Calculated properties

CsHgN<sub>3</sub>O<sub>6</sub> (space group R3) by r2SCAN (remark: doubtful) → hole mass (harmonic mean over directions) 1.354 m_e
Sr<sub>4</sub>P<sub>2</sub>ClI (space group R-3m) by LDA (VWN) → hole mass (harmonic mean over directions) 0.672 m_e
Cs2HfBr5I (space group I4mm), +2% biaxial strain in the (110) plane by HLE17 (remark: doubtful) → hole mass (harmonic mean over directions) 1.508 m_e
InGaSSe, sheet, +1.5% biaxial strain in its plane by PBEsol → hole mass (harmonic mean over directions) 0.625 m_e, energy relative to the unstrained cell 2.417 meV/atom, mean in-plane stress, positive in tension 0.608 N/m
ZrSn2S6 (space group P-31m) by vdW-DF2 (remark: doubtful: the gap is so narrow that the bands may be inverted) → hole mass (harmonic mean over directions) 0.504 m_e
LiLuNiPb (space group F-43m), +0.5% biaxial strain in the (001) plane by LDA (remark: doubtful: the gap is so narrow that the bands may be inverted) → hole mass (harmonic mean over directions) 0.226 m_e
NaAlSTe (space group I2<sub>1</sub>2<sub>1</sub>2<sub>1</sub>) by HSE06 (remark: doubtful) → hole mass (harmonic mean over directions) 1.104 m_e
C<sub>2</sub>H<sub>4</sub>N<sub>2</sub>Se<sub>2</sub> (space group P2<sub>1</sub>/c) by r²SCAN+D3(BJ) (remark: doubtful) → hole mass (harmonic mean over directions) 1.276 m_e
C<sub>6</sub>Al<sub>2</sub>Cl<sub>10</sub>N<sub>2</sub>S<sub>4</sub> (space group P-1) by r²SCAN+D3(BJ) (remark: doubtful) → hole mass (harmonic mean over directions) 3.000 m_e
KAgHgS<sub>2</sub> (space group C2/m) by HLE16 (remark: doubtful) → hole mass (harmonic mean over directions) 0.744 m_e
Mg<sub>3</sub>Cd<sub>2</sub>HgTe<sub>6</sub> (space group Cm) by r2SCAN → hole mass (harmonic mean over directions) 0.346 m_e
Li4OBr2 (space group I4/mmm), +1% biaxial strain in the (110) plane by LDA → hole mass (harmonic mean over directions) 2.352 m_e